Relaxed structures from a DFT study of interstitial O near the interface of Hf0.5Zr0.5O2/SiO2 on Si(001)

They can include metastable forms and reference structures, such as a clean host or a free molecule. Learned potentials proposed many of the starting structures, and made any amorphous part.

A periodic cell (H4Hf17O131Si122Zr16, charge -2), relaxed in HSE06:
290
Lattice="10.8885 0 0 0 10.8885 0 1.0861 -0.355 38.0228" pbc="T T T"
O 3.059 8.226 0.013
O 2.913 2.709 0.25
Si 9.502 9.23 0.245
Si 4.099 3.824 0.313
O 8.355 8.082 0.269
Si 2.034 7.017 0.391
Si 1.657 1.7 0.466
Si 7.556 1.743 0.542
Si 7.221 6.952 0.517
Si 4.142 9.358 0.459
Si 9.214 3.537 0.651
Si 0.276 8.121 1.554
Si 2.873 0.021 1.661
Si 5.732 2.734 1.663
Si 3.071 5.434 1.734
Si 8.53 10.871 1.713
Si 8.33 5.353 1.817
Si 5.67 8.171 1.785
Si 0.141 2.726 1.888
Si 4.321 1.352 3.002
Si 9.815 6.767 3.007
Si 1.557 9.498 3.022
Si 1.602 4.133 3.088
Si 7.079 9.553 3.066
Si 9.813 1.257 3.211
Si 6.961 4.065 3.178
Si 4.371 6.774 3.153
Si 5.671 0 4.406
Si 2.966 2.712 4.393
Si 8.438 8.138 4.384
Si 2.941 8.16 4.408
Si 8.384 2.674 4.457
Si 0.246 5.463 4.451
Si 0.285 10.803 4.515
Si 5.673 5.431 4.551
Si 1.637 1.345 5.801
Si 7.014 1.338 5.805
Si 4.279 4.055 5.825
Si 9.767 4.064 5.788
Si 1.594 6.818 5.801
Si 7.087 6.807 5.816
Si 4.317 9.516 5.779
Si 9.763 9.467 5.818
Si 8.39 -0.03 7.134
Si 0.244 2.7 7.146
Si 2.98 -0.008 7.173
Si 5.665 2.704 7.159
Si 2.934 5.445 7.154
Si 8.422 5.421 7.175
Si 0.233 8.13 7.184
Si 5.69 8.162 7.151
Si 9.744 1.337 8.494
Si 4.336 1.357 8.541
Si 1.585 4.088 8.511
Si 7.028 4.058 8.514
Si 4.318 6.786 8.508
Si 1.596 9.506 8.514
Si 7.05 9.521 8.521
Si 9.769 6.779 8.555
Si 11.082 -0.044 9.846
Si 5.714 0.003 9.883
Si 8.374 2.683 9.871
Si 2.975 2.759 9.859
Si 5.672 5.421 9.873
Si 11.119 5.412 9.904
Si 2.972 8.158 9.872
Si 8.391 8.151 9.892
Si 1.579 1.358 11.099
Si 9.708 4.056 11.224
Si 1.605 6.796 11.23
Si 7.009 6.792 11.234
Si 4.369 9.521 11.213
Si 7.045 1.339 11.303
Si 4.34 4.085 11.288
Si 9.728 9.513 11.28
Si 2.982 0.065 12.429
Si 11.081 2.627 12.47
Si 8.353 5.438 12.592
Si 2.99 5.499 12.618
Si 11.124 8.143 12.592
Si 5.698 8.164 12.632
Si 8.347 -0.063 12.705
Si 5.697 2.713 12.677
Si 1.558 4.029 13.73
Si 1.68 9.574 13.762
Si 9.737 6.796 13.948
Si 4.295 1.301 13.952
Si 9.787 1.293 13.959
Si 7.026 4.11 14.053
Si 4.277 6.915 14.052
Si 7.015 9.454 14.152
Si 2.635 2.501 15.101
Si 10.954 5.168 15.08
Si 0.563 0.141 15.184
Si 8.731 2.945 15.22
Si 3.303 8.764 15.238
Si 5.119 10.383 15.239
Si 5.854 5.76 15.336
O 1.564 1.365 15.543
Si 8.247 7.838 15.482
O 9.867 4.056 15.644
O 7.067 6.755 15.792
H 0.87 5.795 16.145
O 8.172 2.198 16.55
O 3.005 3.233 16.487
H 5.41 -0.085 16.637
O 11.27 10.258 16.608
O 5.042 5.405 16.694
O 2.542 8.662 16.705
O 8.937 8.17 16.927
Si 1.357 9.379 17.595
O 6.429 3.589 17.821
O 10.012 5.978 17.869
Si 7.818 2.775 18.036
Si 2.499 3.361 18.031
O 1.005 4.029 18.065
Si 5.247 4.651 18.116
Si 9.81 7.556 18.183
O 11.271 8.254 18.211
O 9.16 3.587 18.47
O 3.773 4.189 18.632
Si 10.448 4.596 18.634
O 2.468 1.928 18.731
O 2.076 10.256 18.735
O 7.383 1.6 19.011
O 5.864 5.602 19.253
O 9.05 7.793 19.599
Si 2.051 0.698 19.703
O 6.488 10.177 19.951
O 11.417 0.916 20.155
O 10.663 4.963 20.162
Si 7.426 0.591 20.276
O 8.99 0.186 20.399
Si 6.263 5.301 20.803
O 2.995 0.619 20.989
O 7.725 4.728 21.098
Si 10.168 0.992 21.166
Si 9.226 8.089 21.204
Hf 5.907 8.899 21.324
O 9.803 2.538 21.437
O 5.176 4.253 21.42
O 6.218 6.786 21.446
O 10.388 9.085 21.526
O 7.031 1.256 21.675
O 3.16 5.821 21.697
Zr 9.657 4.455 21.767
O 4.047 8.321 21.86
O 7.825 8.626 21.934
O 9.374 6.702 22.085
O 1.464 7.763 22.217
O 2.799 3.199 22.27
Si 3.821 4.446 22.255
Si 2.936 7.264 22.387
O 10.509 0.417 22.65
O 5.359 10.343 22.614
Hf 3.146 1.138 22.945
O 11.209 4.703 23.102
Zr 7.544 6.697 23.243
Zr 11.498 9.363 23.179
O 2.504 10.049 23.331
Hf 6.531 0.919 23.584
O 4.918 2.052 23.566
O 1.443 1.808 23.776
O 8.801 4.92 23.832
O 6.41 5.119 23.781
O 3.792 4.699 23.887
O 8.468 2.036 24.043
O 3.307 7.284 24.044
O 5.833 7.686 24.017
Zr 4.387 9.258 24.143
Hf 1.795 3.828 24.214
Hf 10.401 1.459 24.517
Zr 10.409 6.1 24.557
O 8.646 7.478 24.717
O 11.417 7.909 24.663
Zr 7.489 3.686 24.949
O 6.174 10.204 24.92
Hf 5.007 6.014 25.002
O 10.732 10.435 24.952
O 3.695 0.488 25.073
O 1.375 5.568 25.262
O 11.054 3.176 25.447
O 6.555 1.76 25.543
O 2.747 3.072 25.937
O 5.61 4.15 25.885
Zr 4.632 2.332 26.046
Hf 2.084 7.347 25.957
O 3.668 8.843 25.999
O 6.673 6.292 26.329
O 9.803 6.032 26.434
O 8.486 9.699 26.494
O 3.706 6.158 26.561
O 1.391 0.836 26.842
O 8.037 3.723 26.835
Hf 8.263 7.572 26.756
Zr 6.682 10.543 26.834
O 9.82 1.315 26.853
Zr 2.96 10.551 26.887
O 1.364 9.095 26.965
Hf 10.407 10.159 26.96
Hf 1.091 2.78 27.289
O 4.765 0.702 27.384
O 6.41 8.723 27.643
O 1.371 6.58 27.826
O 10.009 8.11 27.832
Zr 6.557 4.864 27.855
O 5.151 3.172 28.064
O 7.353 1.008 28.208
O 10.425 3.915 28.188
Hf 8.9 2.44 28.276
O 2.406 3.88 28.403
O 8.2 6.116 28.417
Hf 10.211 5.967 28.479
Zr 3.248 5.845 28.6
O 5.307 6.152 28.906
O 2.594 10.266 28.925
Zr 1.186 8.508 29.021
O 10.714 10.305 28.982
O 3.255 7.822 29.051
Zr 5.698 1.681 29.287
O 1.036 1.967 29.394
O 7.364 3.417 29.392
Hf 5.481 8.223 29.407
O 5.317 10.441 29.646
O 3.821 1.582 30.063
O 11.098 7.048 30.094
O 9.35 1.83 30.174
Hf 2.47 3.068 30.279
O 7.149 8.133 30.401
O 2.94 5.163 30.47
Zr 10.986 0.546 30.579
Hf 3.52 10.424 30.612
O 9.627 4.55 30.951
O 1.208 9.365 30.959
O 4.531 8.672 31.2
O 5.944 2.471 31.335
Zr 8.002 3.296 31.358
O 2.02 0.908 31.721
O 1.187 3.709 31.791
Si 7.705 8.447 31.871
O 3.65 3.474 32.135
Si 10.696 4.489 32.125
Hf 11.199 7.904 32.102
O 9.217 7.973 32.05
O 7.113 4.945 32.158
O 9.994 0.08 32.286
O 7.537 10.021 32.254
O 2.474 7.271 32.389
Zr 2.625 5.256 32.548
O 8.025 1.777 32.636
Si 4.923 2.624 32.588
O 11.316 5.878 32.654
Si 8.514 0.269 32.899
O 6.665 7.637 32.901
O 4.295 1.188 33.038
O 3.198 9.9 32.97
Si 2.784 0.546 33.125
O 4.817 6.043 33.072
Hf 4.102 8.056 33.099
Si 6.465 5.996 33.167
O 10.006 3.632 33.334
O 5.515 3.319 33.956
O 11.169 8.674 33.975
O 1.935 0.909 34.421
O 8.326 0.093 34.539
O 2.495 5.23 34.527
O 7.249 5.805 34.605
Si 10.111 3.47 34.947
O 3.466 7.655 35.002
O 8.941 2.473 35.422
O 11.626 2.967 35.391
O 9.282 7.445 35.364
Si 10.781 8.113 35.41
O 3.594 2.534 35.519
Si 5.215 2.791 35.466
Si 2.488 6.483 35.537
Si 7.925 1.226 35.608
O 6.318 1.583 35.62
Si 2.051 1.994 35.605
O 9.659 4.899 35.553
Si 8.504 6.049 35.595
O 11.86 6.989 35.837
O 10.819 9.192 36.684
O 5.527 3.768 36.752
O 1.974 1.223 37.043
O 2.881 5.888 37.021
O 8.233 0.724 37.124
O 7.838 6.039 37.092
H 5.877 9.578 37.276
H 10.823 3.648 37.384

A periodic cell (H4Hf17O131Si122Zr16, charge -2), relaxed in HSE06:
290
Lattice="10.8885 0 0 0 10.8885 0 1.0861 -0.355 38.0228" pbc="T T T"
O 3.019 8.3 0.011
O 2.858 2.752 0.257
Si 4.034 3.88 0.326
O 8.315 8.138 0.297
Si 9.461 9.287 0.295
Si 2.01 7.077 0.381
Si 1.598 1.75 0.48
Si 7.195 6.99 0.527
Si 4.112 9.424 0.457
Si 7.507 1.816 0.601
Si 9.18 3.593 0.654
Si 0.249 8.168 1.561
Si 8.491 0.043 1.744
Si 2.837 0.078 1.661
Si 5.68 2.81 1.689
Si 3.027 5.496 1.742
Si 8.307 5.406 1.831
Si 5.636 8.22 1.776
Si 0.1 2.787 1.903
Si 4.281 1.407 3.009
Si 9.791 6.819 3.015
Si 1.533 9.549 3.022
Si 1.565 4.191 3.094
Si 7.04 9.599 3.07
Si 9.783 1.315 3.227
Si 6.93 4.128 3.19
Si 4.342 6.829 3.152
Si 5.637 0.053 4.405
Si 2.933 2.77 4.394
Si 2.916 8.215 4.406
Si 8.412 8.192 4.384
Si 0.265 -0.031 4.513
Si 8.352 2.731 4.463
Si 0.218 5.518 4.46
Si 5.647 5.495 4.555
Si 1.613 1.399 5.8
Si 6.986 1.389 5.8
Si 4.255 4.109 5.818
Si 9.739 4.117 5.788
Si 1.573 6.873 5.797
Si 7.065 6.864 5.817
Si 9.742 9.522 5.81
Si 4.291 9.568 5.777
Si 8.372 0.025 7.122
Si 0.221 2.755 7.139
Si 5.641 2.757 7.148
Si 2.917 5.503 7.144
Si 5.669 8.218 7.146
Si 2.958 0.046 7.167
Si 8.4 5.476 7.171
Si 0.213 8.186 7.174
Si 4.322 1.404 8.529
Si 9.724 1.391 8.482
Si 1.569 4.144 8.492
Si 7.003 4.11 8.5
Si 4.303 6.838 8.499
Si 9.753 6.834 8.541
Si 1.579 9.557 8.503
Si 7.039 9.573 8.505
Si 11.064 0.006 9.828
Si 2.964 2.816 9.829
Si 5.707 0.05 9.866
Si 8.35 2.738 9.851
Si 5.659 5.475 9.863
Si 11.108 5.471 9.882
Si 2.962 8.213 9.859
Si 8.376 8.203 9.875
Si 1.571 1.413 11.057
Si 9.684 4.122 11.187
Si 7.003 6.845 11.221
Si 1.595 6.851 11.211
Si 4.376 9.56 11.197
Si 7.033 1.385 11.285
Si 4.326 4.131 11.265
Si 9.712 9.563 11.261
Si 2.993 0.13 12.373
Si 11.056 2.683 12.403
Si 2.978 5.545 12.589
Si 8.355 5.502 12.578
Si 5.701 8.203 12.636
Si 11.117 8.201 12.566
Si 8.333 -0.017 12.688
Si 5.686 2.759 12.651
Si 1.522 4.074 13.663
Si 1.696 9.642 13.69
Si 4.286 1.346 13.924
Si 9.791 1.353 13.9
Si 9.745 6.859 13.943
Si 7.028 4.149 14.013
Si 4.28 6.925 14.041
Si 7.019 9.504 14.162
Si 2.615 2.567 15.027
Si 0.576 0.21 15.102
Si 10.948 5.206 15.052
Si 8.731 2.985 15.175
Si 3.295 8.787 15.161
Si 5.098 10.423 15.218
Si 5.876 5.774 15.326
O 1.568 1.425 15.549
Si 8.262 7.882 15.501
O 9.849 4.106 15.615
O 7.075 6.797 15.727
H 0.851 5.814 16.139
O 3.007 3.463 16.315
O 8.172 2.212 16.487
O 11.194 10.227 16.456
H 5.361 -0.046 16.622
O 2.48 8.63 16.59
O 5.189 5.393 16.737
O 8.896 8.116 16.993
Si 1.289 9.361 17.445
Si 2.581 3.455 17.886
O 6.484 3.503 17.925
Si 7.899 2.715 18.016
O 10.04 5.953 17.988
O 1.081 4.074 18.052
Si 5.354 4.636 18.158
Si 9.812 7.535 18.235
O 11.253 8.258 18.15
O 2.624 1.925 18.342
O 9.252 3.517 18.415
O 1.979 10.303 18.533
O 3.844 4.203 18.586
Si 10.508 4.538 18.659
O 7.611 1.476 18.963
O 5.971 5.558 19.32
Si 2.079 0.804 19.356
O 9.142 7.799 19.692
O 0.591 1.298 19.788
O 6.811 10.042 19.88
O 10.694 4.729 20.223
Si 7.647 0.495 20.252
O 9.241 0.205 20.481
O 3.035 0.651 20.616
Si 6.371 5.176 20.864
Si 10.515 1.007 21.043
O 4.158 8.168 20.986
O 7.809 4.49 21.06
Hf 6.017 8.764 21.161
Si 9.246 7.976 21.325
O 5.254 4.14 21.438
O 3.223 5.771 21.479
O 7.115 1.154 21.606
O 6.349 6.625 21.586
O 10.344 8.959 21.839
O 10.095 2.359 21.885
Zr 9.68 4.421 21.861
Si 3.206 7.316 21.985
O 1.72 7.873 21.973
O 7.861 8.49 22.039
O 2.792 3.213 22.076
Si 3.83 4.433 22.124
O 9.366 6.533 22.09
O 11.348 0.306 22.243
Hf 3.032 1.095 22.545
O 5.544 10.026 22.578
O 11.275 4.751 23.125
Zr 0.892 9.223 23.161
O 2.808 10.068 23.258
O 4.743 1.668 23.42
Zr 7.582 6.683 23.427
Hf 6.59 0.817 23.509
O 3.749 7.374 23.55
O 1.655 1.848 23.764
O 3.813 4.662 23.778
O 8.848 4.84 23.932
O 6.444 5.032 23.851
Hf 10.494 1.55 23.971
O 8.455 1.93 24.014
Hf 1.877 3.841 24.166
O 6.029 7.638 24.328
Zr 4.543 9.286 24.301
Zr 10.464 5.997 24.689
O 11.579 7.819 24.659
O 8.868 7.391 24.806
O 10.8 10.655 24.754
O 6.41 10.189 24.933
Hf 5.029 5.938 25.012
Zr 7.458 3.619 25.06
O 6.442 1.838 25.317
O 11.009 3.04 25.28
O 3.944 0.177 25.398
O 1.44 5.473 25.378
Zr 4.468 2.178 25.793
O 2.673 3.079 25.905
O 3.454 8.614 25.881
O 5.522 4.063 26.006
Hf 2.028 7.237 26.226
O 6.825 6.199 26.36
O 3.716 6.065 26.545
O 8.813 9.648 26.486
O 10.015 5.941 26.631
Hf 10.641 10.437 26.827
Hf 8.509 7.475 26.854
Zr 6.899 10.342 26.898
O 1.591 0.758 27.013
O 7.958 3.665 26.959
O 10.002 1.435 27.097
O 1.304 9.081 27.081
Zr 3.178 10.313 27.124
Hf 0.979 2.663 27.193
O 4.487 1.37 27.579
O 5.088 9.661 27.633
O 7.174 8.574 27.894
Zr 6.551 4.952 27.959
O 7.231 1.051 28.115
O 1.842 6.787 28.215
O 10.069 7.796 28.183
O 10.387 3.817 28.284
Hf 8.848 2.419 28.405
O 2.233 3.759 28.414
Zr 3.459 5.442 28.604
O 8.188 5.987 28.62
O 4.919 3.896 28.665
O 5.218 6.552 28.846
Hf 10.108 5.773 28.852
O 10.597 10.301 28.943
Zr 11.712 8.506 29.159
O 2.729 9.738 29.167
Zr 5.567 1.864 29.265
Hf 5.702 8.494 29.311
O 0.895 1.846 29.536
O 7.27 3.356 29.462
O 5.459 -0.167 29.979
O 3.71 1.599 30.105
O 9.184 1.805 30.327
Hf 2.314 2.995 30.306
O 11.087 6.89 30.318
O 2.877 5.128 30.478
O 7.245 8.284 30.487
Zr 10.835 0.467 30.675
Hf 3.645 10.471 30.734
O 9.548 4.599 30.892
O 4.455 8.564 31.027
O 11.635 9.357 31.059
O 5.817 2.583 31.39
Zr 7.875 3.23 31.452
O 1.932 0.821 31.786
O 1.048 3.719 31.797
Si 7.633 8.458 32.012
Si 10.56 4.49 32.127
O 3.459 3.419 32.221
O 7.105 4.957 32.21
Hf 11.069 7.843 32.257
O 9.092 7.883 32.306
O 9.86 0.164 32.44
O 2.379 7.24 32.37
O 7.434 9.995 32.469
Si 4.793 2.645 32.636
Zr 2.483 5.221 32.56
O 7.79 1.756 32.774
O 11.177 5.812 32.807
O 6.479 7.627 32.907
O 3.242 9.864 32.895
Si 8.383 0.287 33.048
Hf 4.084 7.971 32.995
O 4.226 1.171 33.062
O 4.741 5.959 33.065
Si 2.73 0.485 33.163
Si 6.386 5.972 33.2
O 9.804 3.576 33.265
O 5.399 3.345 33.994
O 11.163 8.728 34.064
O 1.921 0.793 34.499
O 2.427 5.252 34.544
O 7.197 5.865 34.633
O 8.234 0.109 34.685
Si 9.992 3.453 34.895
O 3.454 7.665 34.925
O 11.509 2.902 35.292
O 9.277 7.468 35.424
O 8.805 2.529 35.461
O 3.477 2.559 35.534
Si 5.098 2.827 35.502
O 9.627 4.917 35.473
Si 2.479 6.522 35.529
Si 10.768 8.156 35.488
Si 1.953 1.97 35.604
Si 8.481 6.074 35.597
Si 7.801 1.276 35.692
O 6.194 1.619 35.69
O 11.869 7.05 35.905
O 10.79 9.252 36.739
O 5.425 3.832 36.762
O 2.911 5.939 37.008
O 1.871 1.274 37.079
O 7.848 6.032 37.108
O 8.129 0.799 37.206
H 5.848 9.643 37.276
H 10.772 3.679 37.367

A periodic cell (H4Hf17O131Si122Zr16, charge -1, net moment 1 μB), relaxed in HSE06:
290
Lattice="10.8885 0 0 0 10.8885 0 1.0861 -0.355 38.0228" pbc="T T T"
O 3.023 8.302 0.02
O 2.854 2.762 0.287
Si 4.032 3.884 0.311
O 8.317 8.143 0.324
Si 9.462 9.288 0.279
Si 2.014 7.076 0.361
Si 4.119 9.429 0.44
Si 1.595 1.753 0.47
Si 7.198 6.989 0.515
Si 7.512 1.822 0.579
Si 9.188 3.601 0.636
Si 0.255 8.169 1.57
Si 8.491 0.05 1.747
Si 2.845 0.081 1.661
Si 5.685 2.813 1.694
Si 8.315 5.405 1.831
Si 3.027 5.499 1.752
Si 5.638 8.225 1.774
Si 0.096 2.792 1.905
Si 4.284 1.411 3.003
Si 9.794 6.821 3.01
Si 1.537 9.555 3.018
Si 1.566 4.191 3.089
Si 4.343 6.837 3.148
Si 7.043 9.601 3.063
Si 9.782 1.32 3.226
Si 6.933 4.133 3.188
Si 5.642 0.058 4.409
Si 2.936 2.772 4.402
Si 2.918 8.222 4.414
Si 8.414 8.194 4.39
Si 0.266 -0.028 4.516
Si 8.354 2.737 4.473
Si 0.219 5.519 4.466
Si 5.647 5.499 4.558
Si 1.612 1.402 5.801
Si 6.988 1.392 5.802
Si 4.257 4.113 5.819
Si 9.741 4.122 5.792
Si 1.575 6.875 5.797
Si 7.065 6.866 5.816
Si 9.745 9.525 5.81
Si 4.295 9.575 5.778
Si 8.374 0.027 7.13
Si 0.223 2.758 7.148
Si 2.96 0.05 7.175
Si 5.642 2.76 7.156
Si 2.919 5.505 7.152
Si 8.399 5.48 7.179
Si 0.214 8.189 7.181
Si 5.671 8.222 7.153
Si 4.322 1.408 8.533
Si 9.724 1.394 8.487
Si 1.57 4.147 8.497
Si 7.005 4.114 8.505
Si 4.305 6.842 8.503
Si 9.752 6.838 8.544
Si 1.581 9.56 8.506
Si 7.04 9.576 8.509
Si 11.064 0.008 9.836
Si 2.964 2.819 9.84
Si 5.708 0.054 9.874
Si 8.351 2.74 9.862
Si 5.66 5.478 9.873
Si 11.108 5.474 9.89
Si 2.964 8.216 9.868
Si 8.377 8.206 9.885
Si 1.572 1.414 11.063
Si 9.685 4.126 11.192
Si 7.003 6.848 11.228
Si 1.595 6.854 11.215
Si 4.378 9.562 11.202
Si 7.033 1.387 11.292
Si 4.327 4.133 11.273
Si 9.711 9.566 11.267
Si 2.994 0.132 12.385
Si 11.057 2.685 12.414
Si 2.978 5.548 12.597
Si 8.355 5.503 12.592
Si 5.702 8.207 12.647
Si 11.117 8.203 12.575
Si 8.332 -0.016 12.698
Si 5.686 2.761 12.663
Si 1.522 4.079 13.668
Si 1.697 9.641 13.695
Si 4.287 1.348 13.934
Si 9.791 1.353 13.903
Si 7.027 4.15 14.022
Si 4.278 6.929 14.045
Si 9.746 6.862 13.95
Si 7.019 9.508 14.171
Si 2.613 2.573 15.039
Si 0.576 0.209 15.114
Si 10.951 5.21 15.067
Si 8.73 2.983 15.189
Si 3.293 8.79 15.176
Si 5.099 10.428 15.233
Si 5.871 5.777 15.339
O 1.566 1.428 15.543
Si 8.264 7.884 15.514
O 9.85 4.106 15.61
O 7.075 6.8 15.718
H 0.857 5.819 16.149
O 3.002 3.473 16.318
O 8.172 2.205 16.491
O 11.195 10.221 16.458
H 5.367 -0.039 16.635
O 2.474 8.626 16.594
O 5.177 5.406 16.742
O 8.897 8.119 16.997
Si 1.288 9.359 17.46
Si 2.576 3.458 17.895
O 6.482 3.514 17.898
Si 7.891 2.719 18.022
O 1.076 4.077 18.049
O 10.038 5.953 17.979
Si 5.352 4.641 18.164
Si 9.809 7.531 18.247
O 11.25 8.257 18.156
O 2.622 1.925 18.335
O 9.248 3.52 18.406
O 1.984 10.307 18.531
O 3.842 4.205 18.587
Si 10.503 4.54 18.665
O 7.588 1.485 18.966
O 5.974 5.559 19.319
Si 2.082 0.809 19.362
O 9.132 7.793 19.693
O 0.594 1.3 19.785
O 6.81 10.04 19.871
Si 7.643 0.493 20.25
O 10.69 4.735 20.224
O 9.24 0.21 20.456
O 3.042 0.656 20.615
Si 6.372 5.178 20.867
Si 10.509 1.008 21.037
O 4.159 8.165 20.963
O 7.808 4.488 21.052
Hf 6.014 8.767 21.159
Si 9.241 7.975 21.329
O 5.252 4.143 21.434
O 3.22 5.772 21.468
O 7.119 1.146 21.608
O 6.35 6.627 21.586
O 10.344 8.958 21.827
O 10.089 2.36 21.876
Zr 9.674 4.42 21.867
Si 3.207 7.32 21.969
O 1.722 7.879 21.956
O 7.858 8.495 22.04
O 2.794 3.213 22.073
Si 3.827 4.437 22.12
O 9.36 6.533 22.091
O 11.334 0.304 22.239
Hf 3.043 1.097 22.548
O 5.534 10.031 22.572
O 11.274 4.752 23.121
Zr 0.892 9.221 23.153
O 2.804 10.07 23.251
O 4.75 1.678 23.425
Zr 7.579 6.684 23.431
Hf 6.593 0.814 23.513
O 3.754 7.381 23.53
O 1.654 1.846 23.754
O 3.808 4.669 23.773
O 6.444 5.03 23.849
O 8.847 4.837 23.93
Hf 10.494 1.546 23.964
O 8.454 1.93 24.009
Hf 1.876 3.84 24.161
O 6.027 7.636 24.333
Zr 4.541 9.281 24.295
O 11.581 7.815 24.649
Zr 10.464 5.995 24.686
O 8.868 7.39 24.805
O 10.8 10.652 24.75
O 6.41 10.182 24.925
Hf 5.028 5.933 25.011
Zr 7.457 3.615 25.061
O 6.448 1.828 25.328
O 11.009 3.037 25.273
O 3.943 0.175 25.391
O 1.437 5.469 25.377
Zr 4.47 2.175 25.789
O 2.674 3.076 25.898
O 3.449 8.611 25.873
O 5.522 4.059 26
Hf 2.024 7.234 26.221
O 6.825 6.194 26.36
O 3.714 6.062 26.543
O 8.811 9.647 26.483
O 10.012 5.937 26.629
Hf 10.638 10.436 26.821
Hf 8.507 7.474 26.851
Zr 6.897 10.341 26.891
O 1.589 0.756 27.012
O 7.957 3.662 26.96
O 10 1.434 27.093
O 1.301 9.079 27.075
Zr 3.176 10.311 27.115
Hf 0.977 2.662 27.183
O 4.483 1.365 27.577
O 5.087 9.657 27.623
O 7.174 8.574 27.891
Zr 6.551 4.951 27.959
O 7.228 1.047 28.116
O 1.838 6.783 28.212
O 10.069 7.793 28.179
O 10.387 3.812 28.283
Hf 8.846 2.414 28.401
O 2.232 3.754 28.411
Zr 3.458 5.439 28.596
O 8.188 5.982 28.621
O 4.917 3.892 28.663
Hf 10.108 5.769 28.842
O 5.216 6.55 28.843
O 10.595 10.298 28.94
Zr 11.711 8.504 29.15
O 2.729 9.729 29.158
Zr 5.564 1.858 29.258
Hf 5.701 8.494 29.302
O 0.893 1.84 29.542
O 7.268 3.351 29.462
O 5.451 -0.178 29.973
O 3.709 1.593 30.109
O 9.179 1.798 30.328
Hf 2.314 2.991 30.3
O 11.083 6.887 30.317
O 2.873 5.127 30.476
O 7.242 8.283 30.485
Zr 10.831 0.462 30.67
Hf 3.638 10.462 30.725
O 9.545 4.589 30.895
O 4.451 8.555 31.026
O 11.64 9.354 31.054
O 5.82 2.571 31.391
Zr 7.876 3.221 31.444
O 1.936 0.814 31.791
O 1.05 3.715 31.796
Si 7.631 8.458 32.008
Si 10.561 4.485 32.124
O 3.462 3.418 32.218
O 7.107 4.949 32.213
Hf 11.066 7.836 32.24
O 9.09 7.885 32.311
O 9.861 0.157 32.442
O 2.377 7.238 32.374
Zr 2.482 5.219 32.546
O 7.429 9.993 32.471
Si 4.793 2.642 32.63
O 7.794 1.757 32.788
O 11.175 5.807 32.807
O 6.479 7.623 32.905
O 3.253 9.862 32.902
Si 8.384 0.283 33.043
Hf 4.088 7.969 32.982
O 4.227 1.178 33.087
O 4.74 5.955 33.065
Si 2.736 0.481 33.163
Si 6.385 5.968 33.193
O 9.812 3.57 33.27
O 5.4 3.349 33.991
O 11.172 8.717 34.06
O 1.924 0.788 34.502
O 2.422 5.244 34.543
O 7.197 5.864 34.633
O 8.237 0.101 34.687
Si 9.994 3.449 34.891
O 3.46 7.662 34.931
O 11.509 2.899 35.306
O 9.283 7.464 35.438
O 8.812 2.527 35.475
Si 5.098 2.824 35.489
O 9.629 4.912 35.481
Si 2.482 6.517 35.513
Si 10.776 8.146 35.477
Si 1.954 1.969 35.596
O 3.48 2.557 35.553
Si 8.484 6.069 35.585
Si 7.803 1.274 35.679
O 6.196 1.622 35.697
O 11.878 7.051 35.924
O 10.79 9.25 36.734
O 5.424 3.831 36.759
O 2.917 5.93 37.004
O 1.869 1.275 37.081
O 7.852 6.03 37.106
O 8.122 0.794 37.203
H 5.849 9.645 37.256
H 10.799 3.703 37.363
